DFT results

a mean-field microkinetic model on optB88-vdW//rev-vdW-DF2 (worse than guessing on published processes) predicts that (CH3)2NNH2-based thermal ALD of iridium from [Ir(η⁵-C5H5)(1,5-COD)] on Ir(111) (doses: 10 Pa for 2 s then 100 Pa for 10 s, with 5 s purges, cod: 1,5-cyclooctadiene) (remark: this model missed its lab check; the model has no sink for the precursor's carbon, so any that stays limits growth; no growth of Ir, with solid C favoured; that may be false, as this functional puts deposition too far uphill) has a net Ir growth per cycle at 100 °C of 0.00 atoms/nm², a net Ir growth per cycle at 200 °C of 0.00 atoms/nm², a net Ir growth per cycle at 300 °C of 0.00 atoms/nm² and a net Ir growth per cycle at 400 °C of 0.00 atoms/nm².